First-principles data

Mo3Pt2N (P4132), (111) surface
functional: r²SCAN
surface energy: 2.7 J/m²

(0001) NaGeN surface (P6₃mc)
functional: r²SCAN
remark: may be polar
surface energy: 0.9 J/m²

(213̄1) Ca₂RuZn₃ surface (R3̄m)
functional: r²SCAN
surface energy: 1.0 J/m²

YAg2Zn3 (P6/mmm), (0001) surface
functional: r²SCAN
surface energy: 1.3 J/m²

HfMnSi (Pnma), (013) surface
functional: r²SCAN
surface energy: 2.2 J/m²

Ti2VC3 (Immm), (010) surface
functional: r²SCAN
surface energy: 1.5 J/m²

(130) SrCaMgP₂ surface (Cmc2₁)
functional: r²SCAN
surface energy: 0.8 J/m²

(001) La₃Mg₇Sn₄ surface (C2/m)
functional: r²SCAN+rVV10
surface energy: 0.9 J/m²